[HSE06] indium gallium zinc oxide (InGaZnO4) (No. 10), (Zn_{Ga} + Sn_{In}) complex, cation-ordered structure, In site coordinated by 6 O, average distance 2.19 Å, total magnetic moment 1 μB for q = +1 and 0 μB for q = 0 (remark: such values missed their lab check): ħω_eff, charge state q = +1, along the +1/0 configuration coordinate = 26 meV, reorganisation energy λ for q = 0, starting at the q = +1 equilibrium geometry = 1.08 eV, Huang-Rhys parameter for charge state 0, from the relaxed geometry of charge state +1 = 29, ħω_eff, charge state q = 0, along the +1/0 configuration coordinate = 32 meV, luminescence band width at 0 K for capture of an electron by the defect with charge +1 = 0.50 eV
[r2SCAN] monoclinic ZrO2 (P21/c), Ga on Zr's site, net spin 3 μB at charge +2 and 2 μB at charge +1 (remark: the same atoms are lower as another defect; one charge would lose its carrier to a band; such values missed their lab check): ħω_eff, charge state q = +2, along the +2/+1 configuration coordinate = 21 meV, reorganisation energy λ for q = +1, starting at the q = +2 equilibrium geometry = 0.70 eV, Huang-Rhys parameter for charge state +1, from the relaxed geometry of charge state +2 = 18, ħω_eff, charge state q = +1, along the +2/+1 configuration coordinate = 29 meV, luminescence band width at 0 K for capture of an electron by the defect with charge +2 = 0.43 eV
[HSE06] wurtzite gallium(III) nitride, (Zn_{Ga} + Li_{Ga}) complex, total magnetization (μB): 2 for q = +1, 1 for q = 0 (remark: such values missed their lab check): ħω_eff, charge state q = +1, along the +1/0 configuration coordinate = 38 meV, reorganisation energy λ for q = 0, starting at the q = +1 equilibrium geometry = 1.02 eV, Huang-Rhys parameter for charge state 0, from the relaxed geometry of charge state +1 = 22, ħω_eff, charge state q = 0, along the +1/0 configuration coordinate = 43 meV, luminescence band width at 0 K for capture of an electron by the defect with charge +1 = 0.51 eV